Computed values

* Sr2BaPbS4 in P2/m, #10: LDA volume 27.2 Å³ per atom
* RbLiWO4 in I-4, -2.4% uniaxial strain along [001]: LDA lowest optical phonon at the zone centre (negative if imaginary) 90.02 cm⁻¹
* CdHg2Cu2Te5 in R3m, #160: PET-OMAD-S (machine-learned potential) shear modulus (Hill average) 9.54 GPa, Young's modulus (Hill average) 26.78 GPa, elastic constant C11 61.23 GPa, elastic constant C12 39.41 GPa, elastic constant C13 34.39 GPa, elastic constant C33 78.36 GPa
* AgMn2InTe4 in I-42m, #121, +0.75% (001) biaxial strain: mBJ theoretical smallest direct gap 1.803 eV
* TiSe in P-6m2, #187: HISS+SOC lowest optical phonon at the zone centre (negative if imaginary) 267.9 cm⁻¹
* Ba2PtAu in Amm2: r²SCAN (remark: without LO-TO splitting) highest zone-center phonon 106 cm⁻¹
* TiGe in Cmcm, on the lattice of ZrGe: r²SCAN lowest optical phonon at the zone centre (negative if imaginary) 61.44 cm⁻¹
* CsRbK2Au2Sb2 in Pm, -0.5% biaxial strain in the (001) plane: PET-MAD-S 1.6 (machine-learned potential) energy relative to the unstrained cell 0.168 meV/atom, mean in-plane stress, positive in tension -0.118 GPa
* Mo2P3 in P-6m2, #187, +0.75% (0001) biaxial strain: PBEsol (remark: without LO-TO splitting) highest zone-center phonon 557 cm⁻¹
* HgMg3Te4 in Amm2: PBEsol lowest optical phonon at the zone centre (negative if imaginary) 23.29 cm⁻¹
* LaAl3 in R-3m, #166: WC density of states within about 0.4 eV of the Fermi level 0.571 states/eV per atom
* ordered Ga0.2Al0.8N in Imm2, #44, ε_[100] = +0.5%, uniaxial: HSE06 theoretical smallest direct gap 4.443 eV
* HfSnTe4 in I-4, #82: PBEsol (remark: without LO-TO splitting) highest zone-center phonon 190 cm⁻¹
* ordered MgS0.25Te0.75 in Pmn2_1, #31: PET-OMat-S (machine-learned potential) bulk modulus 39 GPa
* LiZr3 in P6_3/mmc, #194: HSE06 theoretical band gap 0.00 eV
* tetragonal KN3 in I4/mcm, #140, ε_[100] = -2%, uniaxial: r2SCAN+D3(BJ) theoretical band gap 4.67 eV
* YNi4Si in Cmmm, #65: GAM density of states within about 0.2 eV of the Fermi level 0.630 states/eV per atom
* K2SnH6 in Fm-3m, #225: HSE06 lowest optical phonon at the zone centre (negative if imaginary) 99.21 cm⁻¹
* V5Mo in P-3m1: r2SCAN+D3(BJ)-ATM density of states within about 0.2 eV of the Fermi level 1.370 states/eV per atom
* Ga4As3Sb in P3m1: HSE06 theoretical band gap 0.32 eV; vs measured: GaAs0.75Sb0.25 (alloy, F-43m): band gap = 1.08 eV (film, 300 K, photoemission)
* K2LuInO4 in P2/m, #10: PBEsol elastic Debye temperature 400.3 K
* SrZrAu2 in P4/mmm, on the lattice of SrZrPd2: r²SCAN density of states within about 0.2 eV of the Fermi level 0.868 states/eV per atom
* NbSe2 in R-3m, #166: PBEsol+DMFT largest lasting moment of a d shell in the paramagnet 0.163 μB, largest instantaneous moment of a d shell 1.706 μB, mass enhancement of the quasiparticles 1.129
* PtNi5 in P4/mmm, #123, constrained to the CoNi5 lattice: BLYP+SOC magnetic moment 0.52 μB per atom
* MnRhCoSi in F-43m: r²SCAN formation energy -0.61 eV per atom
* MgZrAuAg in F-43m: SevenNet-0 (machine-learned potential) shear modulus (Hill average) 19.12 GPa, Young's modulus (Hill average) 54.07 GPa, elastic constant C11 118.4 GPa, elastic constant C12 98.04 GPa, elastic constant C44 29.11 GPa, Poisson's ratio (Hill average) 0.414
* Mo2GaC MAX phase, +2% [1-100] uniaxial strain, lateral dimensions fixed: PBEsol lowest optical phonon at the zone centre (negative if imaginary) 77.93 cm⁻¹
* CdAt2 in R-3m, #166, external pressure of 2 GPa: optB88-vdW theoretical smallest direct gap 1.422 eV
* HgZnSe2 in Cm: r²SCAN theoretical band gap 0.36 eV
* HfTiSn2S4Se4 in P1: r²SCAN density of states within about 0.4 eV of the Fermi level 0.185 states/eV per atom
* LaSF in P-6m2: PBEsol (remark: without LO-TO splitting) highest zone-center phonon 345 cm⁻¹
* MgZr2C in R-3m, #166, constrained to the MgTi2C lattice: PBEsol+SOC density of states within about 0.2 eV of the Fermi level 0.359 states/eV per atom, mean Fermi velocity 3.446 10⁵ m/s